Simulation summary

Compound	Space group	Case	Method	Remark	Result
Cd3B2Sn3C2	P-6m2, hexagonal	-	PET-OMAD-S (machine-learned potential)	-	lowest zone-center optical phonon frequency (negative if imaginary) -54.80 cm-1
Cu6MgO4	P63mc, hexagonal	-	PBE+D3(BJ)	doubtful	density of electronic states g(E) within roughly 0.4 eV on either side of the Fermi level 0.221 states/eV per atom
WMoS4	-	free-standing 2D crystal, biaxially strained in plane by -0.75%	PBE	doubtful	average electron effective mass 0.46 m_0
YScTa2O8	P2	+1.5% biaxial strain in the (001) plane, other dimensions held	GW (G0W0 from PBE)	-	calculated energy gap 5.88 eV